{"formula": "[Co(C5H7NO4)(H2O)3] species in an aqueous medium", "case": "octahedral, quartet, ligand bound by 1 amine N and 2 carboxyl O; ligand, in any protonation state: L-glutamate", "xc": "ωB97M-V/SMD//B3LYP-D4 with no outer waters", "Co partial atomic charge (IAO) [e]": 1.39, "intrinsic atomic orbital charge on the L-glutamate ligand [e]": -1.62, "IAO group charge averaged over the water ligands [e]": 0.08, "IAO charge on the most positive H [e]": 0.431, "Co spin population": 2.77}
{"formula": "Ge", "case": "Pd_{Ge}, defect charge 0, lattice constants taken from experiment", "xc": "DFT-r2SCAN", "remark": "the ground state's spin is unsure", "mean Bader charge on 4 Ge atoms at 4.1 Å from the defect centre [e]": -0.01, "Bader charge of one Ge atom 4.2 Å from the defect center [e]": -0.01}
{"formula": "GaAl3P4", "sg": "P-43m", "case": "Na_{i}, chemically ordered alloy, growth conditions giving the lowest formation energy, Δμ(Na) = -0.5 eV with respect to elemental Na", "xc": "r2SCAN with HSE06 band edges + a hydrogenic model with r2SCAN's band mass", "remark": "a lower state may be missing; not checked against measurements", "formation energy (charge 0, Fermi level at VBM) [eV]": 2.55}
{"formula": "4H-SiC", "case": "vanadium-on-Si substitution, 4H polytype, charge -1, spin 1, on the quasi-cubic site of Si, about C3v symmetry, nucleus: Si with 4 C at 1.84 to 1.90 Å, 3.09 Å from the atom with the most spin, mean of 6 alike", "xc": "DFT-HSE06", "remark": "the isotropic part lacks core polarization", "²⁹Si HFC A_xx (principal value of smallest magnitude) [MHz]": -14.3, "²⁹Si A-tensor principal component of second-largest magnitude [MHz]": -14.5, "²⁹Si principal hyperfine coupling constant of largest magnitude [MHz]": -17.2}
{"formula": "an O vacancy with added F near the interface of Al2O3 on GaN(0001)", "case": "2.7 Å into the amorphous Al2O3 from interface 1, the Ga face, (0001), of GaN against Al2O3", "xc": "DFT-r2SCAN", "remark": "one site in one model; the carrier is trapped on other atoms nearby; not checked against measurements", "E_b(F) at constant q = +1 (vs. free F atom, E_b > 0 means bound) [eV]": 6.49}
{"formula": "[Cr(C2H3O2)(OH)(H2O)4]+ in aqueous media", "case": "octahedral, quartet, ligand bound by 1 carboxyl O; ligand, in any protonation state: acetate", "xc": "ωB97M-V/SMD//B3LYP-D4 with no outer waters", "Wiberg bond order of the Cr–O(carboxyl) bond": 0.45, "Wiberg bond order of the Cr–hydroxide bond": 0.68, "minimum Cr–water Wiberg bond order": 0.24, "maximum Cr–OH₂ Wiberg bond index": 0.35}
{"formula": "Si2H6* → SiH3SiH2* + H* on Ru/Si-terminated RuSi(110) (CsCl-type) with 13.4 O per nm² already adsorbed", "case": "cell cross-section 0.97 nm^2", "xc": "harmonic transition-state theory on RPBE//rev-vdW-DF2", "remark": "the surface itself rearranges; it may split as it lands; the layer has a lower arrangement that the search missed; the saddle has no imaginary mode on a rigid slab; may include a further rebuilding of the surface; DFT didn't follow the whole path; the reactant is unbound in this method, so this means little", "log10 of the forward rate constant in s⁻¹ at 200 °C": 4.6, "log10 of the forward rate constant in s⁻¹ at 300 °C": 5.6, "log10 of the forward rate constant in s⁻¹ at 400 °C": 6.4}
{"formula": "breaking of the Si-Ge bond in a cluster model of SiGe, Si(OH)3-GeH3, on reaction with NH2O⁻ in the aqueous phase", "case": "3 additional explicit H₂O, etchant at 1 mol L⁻¹, associative reaction path", "xc": "r2SCAN-D4/SMD//B3LYP-D4", "remark": "this method missed its lab check; ωB97M-V's barriers for Ge and SiGe are far above those from measured etch rates", "overall free-energy barrier ΔG‡ (25 °C, largest climb from the reactants or any earlier minimum) [kJ mol⁻¹]": 43.0, "common logarithm of the transition-state theory (TST) rate per bond per second in 1 molar etchant at 25 °C": 5.3}
{"formula": "rutile SnO2", "case": "Rh_{Sn}, charge 0, spin 1/2, about D2h symmetry", "xc": "r2SCAN on HSE06 geometries", "net spin magnetization summed over all O sites [electrons]": 0.35, "net spin magnetization summed over all Rh sites [electrons]": 0.65, "net spin magnetization summed over all Sn sites [electrons]": -0.01}
{"formula": "PH3/InAs(110), clean surface", "case": "adsorbed as the whole molecule, 0.64 per square nanometre", "xc": "RPBE-D3//r2SCAN+rVV10", "remark": "the same calculation in r2SCAN+rVV10 missed its lab check", "ΔE_ads (negative means binding) [eV]": -0.52}
{"formula": "Nb", "sg": "Im-3m", "case": "cleavage through a sheet of interstitial H in the (110) plane, 3.24 H per nm² or 1 per 4 primitive cells of the plane, neutral cell, cut between atomic planes 2.34 Å apart", "xc": "r2SCAN+rVV10 on r2SCAN geometries", "remark": "not checked against measurements", "change in rigid work of separation per H atom relative to the pure crystal [eV]": -0.14, "rigid-block cohesive strength estimated at the separation of maximum traction in r2SCAN [GPa]": 28.7, "estimated change in peak cohesive stress (σ_max − σ_max,pure)/σ_max,pure at the r2SCAN peak-traction opening [%]": 7.4}
{"formula": "a-Ga-Zn-O (cation ratio Ga:Zn = 5:1)", "case": "O atom (bonded to 2 Ga and 1 Zn; 3.31 Å from the defect) at interstitial H (charge -1; as H on metal; nearest metals Ga at 1.6 Å, Zn at 1.9 Å, Ga at 3.0 Å, Ga at 3.2 Å and Ga at 3.2 Å)", "xc": "DFT-r2SCAN", "remark": "such values missed their lab check; a learned potential made the glass; usually not the lowest form at this charge", "¹⁷O quadrupole coupling constant (C_Q) [MHz]": 5.71, "electric-field-gradient (EFG) asymmetry η": 0.15}
{"formula": "amorphous In-Zn oxide (In:Zn = 1:1)", "case": "O atom (bonded to 2 In and 2 Zn; 3.98 Å from the defect) at interstitial H (charge -1; as H on metal; nearest metals In at 1.8 Å, Zn at 2.6 Å, In at 3.1 Å, Zn at 3.1 Å and Zn at 3.1 Å)", "xc": "HSE06 on r2SCAN geometries", "remark": "such values missed their lab check; a learned potential made the glass; usually not the lowest form at this charge", "¹⁷O quadrupole coupling constant (C_Q) [MHz]": -3.61}
{"formula": "HfO2(001) (monoclinic, hydroxylated, 7.6 bridging OH/nm²)", "case": "band of the bend of OH bonded to two Hf (the 2nd highest in wavenumber of 3 such; one mode per cell) at the reacting site before the step O-H* + O-HfCl3* → (O)2HfCl2* + HCl (earlier: HfCl4 binds at O-H and loses Cl as HCl; one surface proton had also moved), supercell cross-section 1.1 nm²", "xc": "DFT-PBEsol", "remark": "such values missed their lab check in r2SCAN+rVV10", "harmonic wavenumber [cm-1]": 1018}
{"formula": "Cl-covered Si0.5Ge0.5(100) surface (2×1, 1 Cl on each dimer atom)", "case": "etch step (*Si)SiCl3 + *Ge-Cl → *Si-*Ge + SiCl4(g), where the two that stay were already bonded before the step (SiCl4 leaving, with a neighbour's Cl; once the site has reacted with 2 Cl2), Si–Cl = 2.05/2.05/2.06 Å and Si–Si = 2.46 Å at the reacting Si before scission of its 2.46 Å bond, 1.22 nm² supercell", "xc": "RPBE//r2SCAN+rVV10", "remark": "r2SCAN+rVV10 missed its lab check on desorption; includes the strain of a crowded layer; may include the relief of strain in an etched pit; one random arrangement of the alloy", "energy of reaction to form the isolated products [eV]": -3.08}
{"formula": "loss of one H atom from adsorbed BH3 to the Mo(110) surface, leaving BH2* and H*, at a N(CH3)2 precoverage of 4.5 per nm²", "case": "cell cross-section 1.12 nm^2", "xc": "harmonic transition-state theory on optB88-vdW//rev-vdW-DF2", "remark": "the same calculation in rev-vdW-DF2 missed its lab check on clean surfaces' barriers; the layer rearranges into a higher form than its reference, and a lower one may exist", "log10 of the forward rate constant in s⁻¹ at 200 °C": 11.4, "log10 of the forward rate constant in s⁻¹ at 300 °C": 11.7, "log10 of the forward rate constant in s⁻¹ at 400 °C": 12.0, "log10 of the reverse rate constant in s⁻¹ at 300 °C, per site at unit coverages": 10.1}
{"formula": "amorphous In-Ga-Zn-O (In:Ga:Zn = 4:1:1)", "case": "In atom (bonded to 6 O; 2.79 Å from the defect) at interstitial H (charge +1; as a hydroxyl; nearest metals Ga at 2.6 Å, In at 2.6 Å, In at 2.8 Å, In at 3.0 Å and In at 3.3 Å)", "xc": "DFT-r2SCAN", "remark": "not checked against measurements; a learned potential made the glass; the structure isn't a minimum in HSE06; includes a lasting rearrangement of the glass; without the cell's charged background, about 0.2 eV higher per unit of positive charge; with the core hole its sign may differ", "initial-state In 1s core-level binding energy shift relative to the In average in the defect-free film [eV]": 0.10, "In 1s binding energy shift in the initial-state approximation, relative to the same atom without the defect [eV]": 0.11}
{"formula": "bare RuAl(110)", "case": "surface Ru atom (bonded to 6 Al and 4 Ru, and to 2 C of the adsorbate; 0.2 Å above the adsorbate-free surface's top heavy atom; one of 2 alike) beside intact adsorbed phenol, coverage 1.00 per nm²", "xc": "RPBE ΔSCF on r2SCAN+rVV10 geometries", "remark": "its lab check passed, but had no case like this; its calibration, in a metal, may not carry over", "E_B(Ru 3d5/2) (E_F = 0, calibrated to one experimental line) [eV]": 278.92}
{"formula": "α-cristobalite SiO2 cut along the (101) plane and hydroxylated to 4.9 Q³ Si–OH groups per nm²", "case": "etch step (*O)SiF(CH3)2 + HF(g) + NH3(g) → *OH + NH3(g) + SiF2(CH3)2(g) (HF breaking the last Si-O back bond, with NH3 as the proton's relay), supercell cross-section 1.63 nm²", "xc": "r2SCAN+rVV10", "change in zero-point energy from the separated reactants to the transition state [eV]": 0.19, "zero-point contribution to ΔE_rxn from separated reactants to separated products [eV]": 0.05}
{"formula": "alpha-Al2O3", "sg": "R-3c", "case": "interstitial W, net spin 1 μB at charge -1 and 0 μB at charge -2", "xc": "DD-r2SCAN", "remark": "one charge is never the lowest (negative U); such barriers missed their lab check, and real ones can be far lower", "classical electron capture barrier at charge -1 from the configuration coordinate diagram [eV]": 0.21, "activation barrier for capture of an electron at charge -1, Marcus model [eV]": 0.20}
{"formula": "wurtzite-type GaN with calcium substituted on 8.33% and silicon on 8.33% of the cation sites", "case": "(0001) film, 0% biaxial strain, Ga40Ca4Si4N48 SQS cell, homogeneous polarization switching via the h-BN-like structure", "xc": "DFT (LDA)", "remark": "the same calculation in r2SCAN+rVV10 missed its lab check; real films switch at far lower fields", "ideal coercive field from the steepest point of the switching energy profile, forward [MV/cm]": 42.4, "intrinsic coercive field from max. dE/dP along the path, backward switching [MV/cm]": 40.9}
{"formula": "reaction Zr(CH3)2Cp2* → Zr(CH2)(CH3)Cp2* + H* on Si-terminated ZrSi2(021) (axes c < a < b)", "xc": "rev-vdW-DF2", "remark": "this method missed its lab check", "activation barrier relative to the adsorbed reactant [eV]": 0.59, "transition-state level on the energy profile, with the gas-phase reactant as zero [eV]": -0.64}
{"formula": "(001)-oriented polar orthorhombic ZrO2 (space group Pca2_1) between short-circuited zirconium-terminated ZrB2(0001) electrodes", "case": "AlB2-structure ZrB2 strained onto a film of 8 cation planes, atomically abrupt contacts, single-domain state, zero of polarization at cubic fluorite, plane numbering follows the polarization direction", "xc": "r2SCAN+rVV10", "remark": "not checked against measurements; the film became distorted at an interface", "g(E_F) for cation layer 1 [per eV per cation]": 0.092, "g(E_F) for cation layer 2 [per eV per cation]": 0.0098, "g(E_F) for cation layer 3 [per eV per cation]": 0.0016, "g(E_F) for cation layer 4 [per eV per cation]": 0.00034, "g(E_F) for cation layer 5 [per eV per cation]": 0.0013, "g(E_F) for cation layer 6 [per eV per cation]": 0.019}
{"formula": "the reaction Si3H8* → SiH3SiH2SiH2* + H* on Si-terminated PtSi(011) (axes b < a < c) precovered with 4.4 PF3 per nm²", "case": "1.58 nm² cell", "xc": "rev-vdW-DF2", "remark": "the layer has a lower arrangement that the search missed; the search may have missed a lower arrangement of the layer; the saddle is mainly another motion than the bond's breaking", "Si-H bond length in the transition state (breaking bond) [Å]": 1.59, "imaginary frequency of the transition state (magnitude, rigid slab) [cm-1]": 73, "net Bader charge on the adsorbate in the activated complex [e]": 0.21, "zero-point energy correction to the forward activation energy [eV]": -0.05}
{"formula": "gaseous OsBr", "case": "name: osmium monobromide", "xc": "binary-encounter-Bethe (BEB) theory on G0W0 levels//ωB97X-D3(BJ)", "remark": "not checked against measurements", "maximum total electron ionization cross section σ_max [Å²]": 12.1, "electron energy at the peak of the ionisation cross section [eV]": 60}
{"formula": "orthorhombic Hf0.5Zr0.5O2 film between (001)-oriented tungsten electrodes", "case": "Hf atom (bonded to 4 O at 2.08 to 2.29 Å and 2 W at 3.04 to 3.12 Å; 2.2 Å from the defect's centre; 2.4 Å into the orthorhombic Hf0.5Zr0.5O2 from the electrode's outer plane that the polarization points towards) at an O vacancy (2.0 Å into the orthorhombic Hf0.5Zr0.5O2 from the electrode's outer plane that the polarization points towards) in a stack", "xc": "LAK ΔSCF on r2SCAN geometries", "remark": "atoms' shifts narrowly missed their lab check; one small model of the interface; a final state screened by an electron from the metal, up to 1 eV under the poorly screened one; the oxide's binding energies are probably too high", "E_B^F(Hf 4f, solid) − E_B^V(Hf 4f, HfF4 gas) [eV]": -9.38}
{"formula": "bare Cu(111)", "case": "C atom (bonded to H, 2 C and Zr; one of 5 alike) of intact adsorbed ZrCp(NMe2)3, coverage 0.67 per nm²", "xc": "r2SCAN ΔSCF on r2SCAN+rVV10 geometries", "remark": "not checked against measurements; a charge-transfer final state, so the main line may lie higher", "core-level C 1s binding-energy shift (relative to C bonded to H, 2 C and Zr in gaseous ZrCp(NMe2)3, after adding the adsorbate-free surface's work function) [eV]": 0.29, "final-state (screening) part of the C 1s shift (relative to C bonded to H, 2 C and Zr in gaseous ZrCp(NMe2)3, after adding the adsorbate-free surface's work function) [eV]": -1.51}
{"formula": "O vacancy with added S near the interface of SiO2 on the polar faces of 4H-SiC", "case": "0.7 Å deep in amorphous SiO2 measured from interface 2, SiO2 on the (000-1) C face of 4H-SiC", "xc": "DFT-r2SCAN", "remark": "one site in one model; the defect moves or rebonds away from this site; not checked against measurements", "E_b(S) at constant q = -2 (vs. free S atom, E_b > 0 means bound) [eV]": 2.73}
{"formula": "unmodified iridium (111)", "case": "ordered monolayer of the phosphonic acid C11H25O4P (R-PO(OH)2 → RPO3H* + ½ H2, R = 11-hydroxyundecyl), coverage 4.49 molecules nm⁻², 2 per surface cell", "xc": "BEEF-vdW on rev-vdW-DF2 geometries", "remark": "not checked against measurements; a thicker slab probably binds a little more strongly", "average reaction energy per adsorbate (uncoated surface and gas as reference, negative = favourable) [eV]": -1.51}
{"formula": "TiSi2", "sg": "Fddd", "case": "random distribution of Ag on the Ti sublattice, defect-to-lattice-site ratio 11.9:100, corresponding to 36% of the titanium positions", "xc": "r2SCAN on PBEsol geometries", "approximate relative contribution of titanium to the PDOS at E_F [%]": 59, "approximate relative contribution of silicon to the PDOS at E_F [%]": 30, "approximate relative contribution of silver to the PDOS at E_F [%]": 11}
{"formula": "CdTe (F-43m) with P on 6.25% of the Te sites (9.0×10²⁰ cm⁻³)", "case": "periodic array of neutral dopants, at the undoped r2SCAN+rVV10 lattice, no spin-orbit coupling", "xc": "HSE06 on r2SCAN geometries", "remark": "not checked against measurements", "hole Fermi energy (E_v − E_F) with the acceptors replaced by host atoms and their holes compensated by jellium [eV]": 0.209}
{"formula": "GaN (10-10) surface, otherwise clean", "case": "reaction SiH4(g) + NH2* → NH(SiH3)* + H2(g) (exchange with a surface group; the molecule's Si atom gives one of its own H atoms to the leaving group, and takes the surface's) at a surface Ga atom, H bonded to a neighbouring N, A = 1.32 nm² per cell", "xc": "RPBE//r2SCAN+rVV10", "remark": "not checked against measurements; other bonds change too; the reference surface relaxed to a lower form; the surface rearranged as it relaxed", "overall reaction energy, from separated reactants to separated products [eV]": -0.73, "energy change from separated reactants to products still adsorbed on the surface [eV]": -0.70, "energy required to desorb the gaseous product [eV]": -0.04}